Calculated properties

With PBE, we obtain for orthorhombic NaLaZr2O6 in #51 (ordered, space group Pmma, 33% unlike pairs) an energy of formation of -3.23 eV per atom.
Calculations on monoclinic Cd6HgSeTe6 in #8 with PBE yield an energy of formation of -0.43 eV per atom.
With r2SCAN+rVV10, we obtain for CuZn2O3 in I-4m2 (remark: doubtful: it includes the strain energy of another functional's geometry) an energy of formation of -1.28 eV per atom.
Calculations on tetragonal ordered InTe0.5S0.5 in #123 with PBE yield an energy of formation of -0.09 eV per atom.
Calculations on trigonal Ru2RhPt in #156 with MACE-MPA-0 (machine-learned potential) yield an energy of formation of 0.04 eV per atom.
With PBEsol, we obtain for orthorhombic MgInAlO4 in #74 an energy of formation of -2.47 eV per atom.
Calculations on orthorhombic ZrTi2Si2Ge in #65 with PBE yield an energy of formation of -0.50 eV per atom.
Calculations on FeCo2Ni4Au in Pmm2 with MACE-MPA-0 (machine-learned potential) yield an energy of formation of 0.05 eV per atom.
Calculations on trigonal ordered Sc0.5Al0.5N in #156 with r2SCAN yield an energy of formation of -1.68 eV per atom.
Calculations on Ga2TeSe in P3m1 (P3m1 order with 17% unlike pairs) with PET-OMat-S (machine-learned potential) (remark: doubtful: it includes the strain energy of another functional's geometry) yield an energy of formation of -0.44 eV per atom.
Calculations on Y4AsO4Cl in P2/m with PBE yield an energy of formation of -3.01 eV per atom.
Calculations on hexagonal ordered Ta0.5Nb0.5P in #187 with PBE+rVV10L yield an energy of formation of -1.00 eV per atom.
Calculations on tetragonal LiAlCl4 in #112 with PBE yield an energy of formation of -1.74 eV per atom.
With r2SCAN+rVV10, we obtain for orthorhombic Ta3SnS8 in #44 (remark: doubtful: it includes the strain energy of another functional's geometry) an energy of formation of -0.94 eV per atom.
Calculations on rock-salt GeSe in Fm-3m with PBEsol yield an energy of formation of -0.25 eV per atom. In experiments on GeSe (Pnma), the formation enthalpy is -50.3 kJ/mol (298.15 K).
Calculations on orthorhombic Lu2NiSi3 in #58 with PBE yield an energy of formation of -0.73 eV per atom.
Calculations on cubic Ni3O4 in #227 with r2SCAN yield an energy of formation of -0.97 eV per atom.
Calculations on orthorhombic PdAg7 in #25 with PET-OMAD-S (machine-learned potential) yield an energy of formation of -0.01 eV per atom.
With PBE, we obtain for monoclinic Fe4Pd2PtNi in #12 an energy of formation of -0.10 eV per atom.
With PBEsol, we obtain for orthorhombic ordered ZnS0.5Se0.5 in #46 an energy of formation of -0.73 eV per atom.
With PBE, we obtain for SiC in P-6m2 an energy of formation of 1.03 eV per atom. In experiments on SiC (cubic, beta, F-43m), the formation enthalpy is -65.3 kJ/mol, or -0.338 eV/atom (298.15 K).
Calculations on trigonal GePb2 in #164 with PBE yield an energy of formation of 0.27 eV per atom.
Calculations on monoclinic ordered W0.5Mo0.5HfS2.5Se1.5 in #6 with MACE-MPA-0 (machine-learned potential) (remark: doubtful: it includes the strain energy of another functional's geometry) yield an energy of formation of -0.98 eV per atom.
With PBE+U, we obtain for BaCo4InO7 in Cmc21 an energy of formation of -1.72 eV per atom.